{"compound": "C2H12N12O4", "space_group": "C2/c", "system": "at 1 GPa", "method": "TASK", "theoretical lowest direct bandgap [eV]": 2.416}